Computed values

formula	system	theory	mean bond length ⟨d(As–F)⟩ [Å]	shortest nonbonded F...F distance between molecules [Å]	intermolecular d_min(As···F) [Å]
solid AsF5	molecular crystal, space group P63/mmc, 2 formula units per primitive cell	rev-vdW-DF2	1.728	2.80	3.62